Calculated properties

adsorbed Co(CO)3(NO) on Si-terminated CoSi2(111) carrying 8.1 pre-adsorbed Cl per nm², 1.12 nm² cell | RPBE//rev-vdW-DF2 (remark: the same calculation in rev-vdW-DF2 missed its lab check on clean surfaces; the surface itself rearranges) | E_ads (negative if bound) 0.13 eV | change in E_ads with respect to the pristine surface (positive = less strongly bound) -0.08 eV
reaction Zr(CH3)* → Zr* + CH3* on Al-terminated D023-ZrAl3(110) | harmonic transition-state theory on RPBE//rev-vdW-DF2 (remark: the saddle has no imaginary mode on a rigid slab) | log10 of the forward rate constant in s⁻¹ at 200 °C -0.7 | log10 of the forward rate constant in s⁻¹ at 300 °C 1.3 | log10 of the forward rate constant in s⁻¹ at 400 °C 2.7 | log10(k_rev/s⁻¹) at 300 °C, per site at unit coverages 6.5
a-In-Ga-O (cation ratio In:Ga = 2:1), Ga atom (bonded to 4 O; 3.19 Å from the defect) at an O vacancy holding one H (charge +1; as H on metal; the missing O was bonded to 1 In and 2 Ga; nearest metals In at 1.6 Å, Ga at 1.9 Å, Ga at 3.2 Å, In at 3.2 Å and Ga at 3.3 Å) | DFT-r2SCAN (remark: such values missed their lab check; a learned potential made the glass; includes a lasting rearrangement of the glass) | NQCC C_Q for Ga-71 -20.9 MHz | electric field gradient asymmetry parameter 0.68
reaction (CH3)2NNH2* → N(CH3)2* + NH2* on Ru(0001) precovered with 1.3 hfac per nm², 1.59 nm² cell, hfac: hexafluoroacetylacetonate | rev-vdW-DF2 | breaking N–N bond length in the transition state 2.01 Å | abs(ν_imag) at the TS, rigid slab 309 cm^-1 | Bader charge on the adsorbate in the transition state (net) -0.01 e | zero-point energy correction to the forward activation energy -0.12 eV
an O vacancy with added 2 H near the interface of HfO2 on Si(001), 1.1 Å into the amorphous HfO2 from interface 1, the upper (001) face of Si against HfO2 | DFT-HSE06 (remark: one site in one model; this method missed its lab check) | isotropic hyperfine coupling constant A_iso of the 29Si nucleus with the most spin density, charge state +1 -139.0 MHz
aqueous-phase redox equilibrium [Ru(HO2)3(H2O)3]⁺ + e⁻ ⇌ [Ru(HO2)3(H2O)3]⁰, ligand, in any protonation state: peroxide | ωB97M-V/SMD//B3LYP-D4 with 12 explicit outer waters (remark: the method's mean absolute error on like measurements is 0.19 V) | standard redox potential (vs. SHE) 0.97 V
the reaction AlHF2* → AlHF* + F* on Al-terminated Ni2Al3(10-11) | harmonic transition-state theory on optB88-vdW//rev-vdW-DF2 (remark: the same calculation in rev-vdW-DF2 missed its lab check on barriers) | log10 of the forward rate constant in s⁻¹ at 200 °C 7.5 | log10 of the forward rate constant in s⁻¹ at 300 °C 8.5 | log10 of the forward rate constant in s⁻¹ at 400 °C 9.2 | log10(k_rev/s⁻¹) at 300 °C, per site at unit coverages 10.3 | log10 of the probability of reaction per surface impingement from the gas at 300 °C 0.0
a-In-Ga-O (cation ratio In:Ga = 1:5), O atom (neighbours Ga at 1.84 Å (which has 4 O), Ga at 1.88 Å (4 O), In at 2.26 Å (6 O); 3.8 Å from the defect) at an O vacancy holding one H (charge +1; as H on metal; the missing O was bonded to 3 Ga; nearest metals Ga at 1.5 Å, Ga at 1.9 Å, Ga at 3.4 Å, Ga at 3.6 Å and Ga at 3.6 Å) | HSE06 ΔSCF on r²SCAN geometries (remark: not checked against measurements; a learned potential made the glass; includes a lasting rearrangement of the glass; without the cell's charged background, about 0.2 eV higher per unit of positive charge) | O 1s core-level binding energy shift relative to the O average in the defect-free film 0.27 eV
monoclinic HfO2(001) hydroxylated to 7.6 bridged OH groups/nm², surface Hf atom (bonded to 6 O, and to O of the adsorbate; 1.1 Å below the adsorbate-free surface's top heavy atom) beside intact adsorbed acetylacetone (enol), coverage 0.95 per nm² | r²SCAN ΔSCF on r²SCAN+rVV10 geometries (remark: its lab check passed, but had no case like this; its calibration, in a metal, may not carry over; at best metastable, as a reacted form is lower; less sure for a transition metal in a compound) | BE(Hf 4f7/2) relative to E_vac of the surface prior to adsorption (single-line experimental calibration) 21.41 eV
unmodified RuAl (110) surface, ordered monolayer of the amine C8H19N (R-NH2 → RNH2*, R = octyl), 5.32 molecules per nm², 2 per cell | BEEF-vdW on rev-vdW-DF2 geometries (remark: this kind of calculation missed its lab check; r2SCAN+rVV10's magnetism here may be an artefact; such changes were mostly too negative; its size may be too small, as electrons may leak into the layer) | ΔΦ -3.06 eV
amorphous mixed oxide of indium, gallium and zinc in the atomic proportions 1:2:1, O atom (bonded to 3 Ga; 2.88 Å from the defect) at an O vacancy holding one H (charge -1; as H on metal; the missing O was bonded to 1 In and 2 Ga; nearest metals Ga at 1.7 Å, Ga at 2.1 Å, Ga at 2.5 Å, In at 3.2 Å and In at 3.4 Å) | HSE06 on r²SCAN geometries (remark: such values missed their lab check; a learned potential made the glass; metals trap two of the electrons, and in HSE06 such forms are almost never as stable as charge +1; includes a lasting rearrangement of the glass) | ¹⁷O C_Q 5.70 MHz
wurtzite AlN (P63mc), C on N's site next to Ti on Al's site, charge -1, Cs symmetry | PBEsol at r²SCAN's lattice | mean C–Al distance (defect C to 3 Al neighbours) 1.911 Å
dangling bond of N3≡Ga• type near the SiO2 interface with both polar faces of Al0.25Ga0.75N, 0.6 Å into the Al0.25Ga0.75N from interface 1, the metal face, (0001), of Al0.25Ga0.75N against SiO2, total charge 0, reaction: among the atoms of Ga-H + HF, a step that breaks Ga-H and O-H and forms Al-F, Ga-O, Ga-O and H-H | RPBE (remark: one path at one site in one model; may include a change elsewhere in the stack; not checked against measurements) | energy of the initial state with respect to a lone neutral passivated site and a free HF molecule -0.42 eV | FS energy vs. lone neutral passivated center and HF(g) -0.08 eV
AlI3 adsorbed on Al/Ni-terminated NiAl(110) precovered with 2.4 acac per nm², 1.64 nm² cell, acac: acetylacetonate | rev-vdW-DF2 (remark: it may split as it lands) | minimum adsorbate–surface Al–Ni distance 2.30 Å | nearest-neighbour distance from adsorbate Al to surface Al 3.02 Å | minimum adsorbate–surface I–Ni distance 2.70 Å | minimum adsorbate–surface I–Al distance 3.14 Å | max. Al-I bond length (adsorbate) 2.96 Å
gaseous SiH3(nPr), name: propylsilane | binary-encounter-Bethe (BEB) theory on G0W0 levels//ωB97X-D3(BJ) (remark: not checked against measurements) | E(σ_max) for electron-impact ionization 68 eV
clean NiSi(010) (Pnma setting, b the shortest axis), Si atom (bonded to 4 O) of intact adsorbed Si(OEt)4, coverage 0.44 per nm² | PBEsol ΔSCF on r²SCAN+rVV10 geometries (remark: its lab check passed, but had no case like this; the thin slab distorts; the surface is metastable, as it has a lower form) | Si 2p3/2 core-level binding energy (CLBE, Fermi-level reference, aligned to one measured peak) 103.61 eV | Si 2p3/2 core-level shift with respect to the substrate line 3.85 eV
(V_O + 2H) defect near the interface of HfO2/SiO2 with Si0.75Ge0.25(001) strained to the Si lattice, 1.3 Å into the amorphous SiO2 from interface 1, the upper (001) face of Si0.75Ge0.25 against SiO2 | DFT-r2SCAN (remark: one site in one model; one charge is only metastable; the passivant doesn't stay bonded at the defect; its depth differs with its charge; the same calculation in HSE06 missed its lab check) | thermodynamic charge-state transition energy (+2/+1) from the valence band top of Si0.75Ge0.25 0.75 eV | thermodynamic charge-state transition energy (+1/0) from the valence band top of Si0.75Ge0.25 -3.46 eV
single Mg atom adsorbed on monolayer 1T-HfS2 | r²SCAN+rVV10 (remark: this method missed its lab check on metal adatoms; may depend on the cell and k-mesh) | adatom binding energy relative to the free atom (negative = bound) -1.521 eV
the reaction Ir(C2H4)2(Cp)* → Ir(C2H4)(Cp)* + C2H4* on Ir(111) precovered with 5.6 CO per nm², 1.61 nm² cell | harmonic transition-state theory on RPBE//rev-vdW-DF2 (remark: DFT didn't follow the whole path; may be too fast, as any rise to the separated fragments isn't counted) | log₁₀ of the reaction probability per gas-surface collision at 300 °C, without blocking by the layer -36.9
Zr in place of one Ni atom 4.4 Å below the Ni-terminated δ-Ni2Si(100) surface, axes b < a < c | BEEF-vdW on rescaled rev-vdW-DF2 geometries (remark: the same calculation in rev-vdW-DF2 missed its lab check on pure metals; the clean slab may be magnetic) | E_f(Zr_Ni) vs. solid Zr and FM bulk Ni 0.58 eV
rutile (titanium dioxide), Cr_Ti, charge +1, spin 1/2, about C1 symmetry, nucleus: Ti with 6 O at 1.90 to 2.01 Å, 2.94 Å from the atom with the most spin | PBEsol on HSE06 geometries (remark: not checked against measurements) | ⁴⁷Ti quadrupolar coupling constant -22.5 MHz
Si(100)-2×1 fully terminated by H–Si–Si–H dimers, reaction Si-H* + Sn(iPr)(NMe2)3 → Si-Sn(iPr)(NMe2)2* + HNMe2 (ligand exchange on a hydrogen-ended surface), 1.18 nm² cell | r²SCAN+rVV10 | TS bond length of the new H-N bond 1.35 Å | TS bond length of the new Sn-Si bond 4.36 Å | saddle-point distance R(Si···H) of the bond broken in the reaction 1.78 Å | saddle-point distance R(Sn···N) of the bond broken in the reaction 2.12 Å | lower bound for the imaginary frequency ν‡ at the saddle point 889 cm^-1
RuTi (No. 221), vacancy-mediated migration of Be, on Ti's site, paired with a vacancy of Ti, rich limits set by the pure elements or spontaneous vacancies, ignoring other compounds | DFT-r2SCAN (remark: this method missed its lab check; may not be converged with the cell's size; an upper bound; diffusion in real samples may be far faster) | Q with thermal equilibrium vacancies (Ru-rich limit) 5.18 eV | Q with thermal equilibrium vacancies (Ti-rich limit) 6.87 eV
hydroxylated α-cristobalite SiO2(101) (single silanols, 4.9 OH/nm²), reaction O-AlBr2* + NH3 → O-AlBr(NH2)* + HBr (co-reactant's ligand exchange; following O-H* + AlBr3 → O-AlBr2* + HBr; the grafted Al is bonded to one O and one OH of the surface), 1.63 nm² cell | r²SCAN+rVV10 | highest occupied orbital energy E_HOMO of the unreacted slab (vacuum level at zero) -7.83 eV | slab LUMO energy relative to vacuum before the reaction step -1.95 eV
hydroxylated α-Al2O3(0001), with 15.3 bridging OH per nm², reaction O-AlMeCl* + O → O-AlCl(CH2)* + OH (hydrogen abstraction by a radical; following O-H* + AlMe2Cl → O-AlMeCl* + CH4; the grafted Al is bonded to one O and two OH of the surface), 1.37 nm² cell | r²SCAN+rVV10 (remark: not checked against measurements) | ΔE‡ relative to the adsorbed reactants 0.23 eV | transition state energy ETS referenced to the non-interacting reactants -0.33 eV | ΔE‡_rev (adsorbed products → TS) 0.74 eV | effective activation barrier E_eff (maximum height of any state above any preceding state, desorption included) 0.71 eV
wurtzite AlN with Be on 4.17% of the cation sites and Zr on 4.17% of the cation sites, stress-free, one quasi-random Al44Be2Zr2N48 cell, uniform polarization reversal through the layered hexagonal structure | DFT-PBEsol (remark: not checked against measurements) | switching barrier Eb 169.8 meV per formula unit | ΔE(reversed − initial), same dopant site occupancy -0.6 meV per formula unit | spontaneous polarization Ps (half the switched charge along c) 131.0 μC/cm2
180°-twisted heterobilayer of MgCl2 atop ZrS2 with the stacking sequence AbC AcB, sites lettered from the bottom, anions in capitals, strained to a common lattice | rev-vdW-DF2 (remark: not checked against measurements) | valence band maximum with respect to the top-surface vacuum level -6.490 eV | conduction band minimum relative to the top vacuum level -5.407 eV
Ge(111):H (1 H per top Ge), etch step (*Ge)GeF3 → *GeF + GeF2(g) (GeF2 leaving), 1.25 nm² cell | rev-vdW-DF2//r²SCAN+rVV10 (remark: r2SCAN+rVV10 missed its lab check on desorption) | ΔE for the reaction giving separated products 0.87 eV
reactant complex of the gas-phase insertion SiH(N(CH3)2)3 + SiCl2 → CH3N(CH3)Si(N(CH3)2)(SiHCl2)N(CH3)CH3, singlet | ωB97X-D3(BJ) | ΔS(298 K, 1 bar) relative to separated reactants -193.3 J/(mol K) | N–Si distance for the extra bond between the two reactants 2.04 Å | bond order (Mayer) of the additional N···Si bonding interaction between the reactants 0.60 | Hirshfeld charge of the first reactant fragment 0.31 e
interface model of orthorhombic Hf0.5Zr0.5O2(100) on a-SiO2, Si atom (bonded to 3 O at 1.74 to 1.93 Å; 3.2 Å from the defect's centre; 1.1 Å into the amorphous SiO2 from the interface) at an O vacancy with 2 La in place of Hf and Zr beside it (charge -2; 0.8 Å into the orthorhombic Hf0.5Zr0.5O2 from the interface) in a stack | PBEsol ΔSCF on HSE06 geometries (remark: atoms' shifts narrowly missed their lab check; one small model of the interface; the alloy is an ordered stand-in; the frozen core made Si's shifts 12% too large in test molecules) | ΔBE(Si 2p) vs. the interior mean of defect-free amorphous SiO2 -2.24 eV | ΔE_init(Si 2p) relative to the mean binding energy inside defect-free a-SiO2 -1.47 eV | final-state term in ΔEB(Si 2p), taking the interior mean of the defect-free amorphous SiO2 as zero -0.77 eV
third transition state in the aqueous cleavage of the Ti-O bond of Ti(OH)3-OTi(OH)3 (a cluster model of TiO2) by two HF, 3 further explicit waters, etchant at 1 mol/L, its parts already together, a path on which the metal first binds the new group; at this point: Ti-O breaks | ωB97M-V/SMD//B3LYP-D4 | Wiberg index of the scissile Ti–O bond to the leaving group 0.06 | IAO-derived charge of the titanium center 1.46 e | net atomic charge of the leaving O from IAO population analysis -0.70 e
perovskite KTaO3 with 2 K replaced by Na in a supercell of 8 formula units, one quasi-random cell, stress-free, space group P4/mmm | r²SCAN+rVV10 (remark: not checked against measurements; its symmetry isn't settled) | effective co-ordination number of potassium 12.0 | max. K displacement from ideal site 0.00 Å | average Ta bond length 1.985 Å | shortest bond distance involving tantalum 1.977 Å | effective co-ordination number of tantalum 6 | max. Ta displacement from ideal site 0.01 Å